Pt incorporated on the In sublattice (Pt_In) in zincblende InP (F-43m, No. 216) (charge state -1, free-carrier scattering neglected, defect concentration 1 × 10²⁰ cm⁻³) was studied in HSE06 (partly with r²SCAN force constants) + T-matrix and Boltzmann transport (remark: the same calculation in r2SCAN missed its lab check on dopants that give free carriers; the defect's scattering is probably a little low; rough, as its electronic state depends on the k-points; the force constants are rough), where its lattice thermal conductivity κ_L at 200 K equals 28.2 W/m·K, its lattice thermal conductivity κ_L at 400 K equals 16.7 W/m·K and its lattice thermal conductivity κ_L at 600 K equals 12.1 W/m·K.